{"compound": "Ba2CuAu", "space_group": "R3m", "method": "DFT (PBEsol)", "remark": "without LO-TO splitting", "top optical phonon [cm-1]": 149}